DFT results

PET-OMAD-S (machine-learned potential) predicts that InGa3As2Sb2 (Pm) has a volume of 26.9 Å3/atom.